First-principles data

| Compound | Space group | Functional | Result |
|---|---|---|---|
| WMoSe4 | P-6m2, No. 187 | GFN1-xTB (tight binding) | modulus of rigidity (Hill average) 29.63 GPa; VRH-averaged elastic modulus E 74.05 GPa; elastic constant C11 152.6 GPa; elastic constant C12 25.36 GPa; elastic constant C13 9.85 GPa; elastic constant C33 76.54 GPa |
| HfZr2CN2 | Immm, No. 71 | PET-MAD-S 1.6 (machine-learned potential) | modulus of rigidity (Hill average) 152.4 GPa; VRH-averaged elastic modulus E 366.4 GPa |
| Mo2Se3Te | Pmc21, No. 26 | PET-MAD-S 1.6+D3(BJ) (machine-learned potential) | modulus of rigidity (Hill average) 34.39 GPa; VRH-averaged elastic modulus E 81.09 GPa; Poisson's ratio νH in the Hill approximation 0.179 |
| TaPbSeS | P31m, No. 157 | PET-OMat-S (machine-learned potential) | modulus of rigidity (Hill average) 21.07 GPa; VRH-averaged elastic modulus E 56.52 GPa; highest zone-center phonon frequency of the computed cell 368.4 1/cm; alloy formation enthalpy from the P-6m2 parent compounds TaPbSe2 and TaPbS2 -0.522 meV per atom |
| In2AlGaSb4 | I-4 | DFT-PBEsol | modulus of rigidity (Hill average) 25.05 GPa; VRH-averaged elastic modulus E 63.99 GPa; highest zone-center phonon frequency of the computed cell 307.5 1/cm; alloy formation enthalpy from the I-42d parent compounds InGaSb2 and InAlSb2 1.246 meV per atom; Poisson's ratio νH in the Hill approximation 0.277; empirical-model Hv 3.783 GPa |
| Fe2MoNi2 | C2/m, No. 12 | EAM (force field) | modulus of rigidity (Hill average) 58.96 GPa; VRH-averaged elastic modulus E 156.5 GPa; highest zone-center phonon frequency of the computed cell 280.5 1/cm; alloy formation enthalpy from the C2/m parent compounds Fe3Ni2 and Mo3Ni2 -15.22 meV per atom; Poisson's ratio νH in the Hill approximation 0.327; longitudinal wave velocity of the polycrystalline aggregate 5.159 km s⁻¹ |
| Sr5CdO6 | Pmmm, No. 47 | SevenNet-l3i5 (machine-learned potential) | modulus of rigidity (Hill average) 48.90 GPa; VRH-averaged elastic modulus E 123.4 GPa; Poisson's ratio νH in the Hill approximation 0.262; longitudinal wave velocity of the polycrystalline aggregate 5.359 km s⁻¹; speed of sound (shear waves, polycrystal) 3.043 km s⁻¹; ΘD (elastic) 392.2 K |
| MgZnO2 | P-4m2, No. 115 | SevenNet-0 (machine-learned potential) | modulus of rigidity (Hill average) 42.45 GPa; VRH-averaged elastic modulus E 114.0 GPa; elastic constant C11 199.1 GPa; elastic constant C12 57.15 GPa; elastic constant C13 107.1 GPa; elastic constant C33 144.3 GPa |
| Hf3Zr2C5 | R-3m, No. 166 | PET-OMAD-S (machine-learned potential) | modulus of rigidity (Hill average) 153.9 GPa; VRH-averaged elastic modulus E 376.1 GPa; elastic constant C11 421.4 GPa; elastic constant C12 113.5 GPa; elastic constant C13 140.0 GPa; elastic constant C33 395.9 GPa |
| Pb4Se3S | Pm-3m | PET-OMAD-S (machine-learned potential) | modulus of rigidity (Hill average) 22.60 GPa; VRH-averaged elastic modulus E 58.72 GPa; alloy formation enthalpy from the Fm-3m parent compounds PbS and PbSe 8.087 meV per atom; Poisson's ratio νH in the Hill approximation 0.299; longitudinal wave velocity of the polycrystalline aggregate 3.101 km s⁻¹; speed of sound (shear waves, polycrystal) 1.660 km s⁻¹ |
| ScInGa3AlN6 | Cm | MACE-MPA-0 (machine-learned potential) | modulus of rigidity (Hill average) 67.78 GPa; VRH-averaged elastic modulus E 175.1 GPa; highest zone-center phonon frequency of the computed cell 701.5 1/cm; alloy formation enthalpy from the Cm parent compounds In2Ga3AlN6 and Sc2Ga3AlN6 -6.525 meV per atom |
| Sn4Si3Ge5 | Cm, No. 8 | GFN1-xTB (tight binding) | modulus of rigidity (Hill average) 25.64 GPa; VRH-averaged elastic modulus E 68.31 GPa; highest zone-center phonon frequency of the computed cell 359.0 1/cm; alloy formation enthalpy from the Cm parent compounds SnSi2 and SnGe2 -72.10 meV per atom; Poisson's ratio νH in the Hill approximation 0.332; empirical-model Hv 3.872 GPa |